First-principles data

In2GaN3 [P-3m1], at 5 GPa | r²SCAN | volumetric change: -2.332 %
Al2O3 [P63/mmc], at 4 GPa | r²SCAN | volumetric change: -1.622 %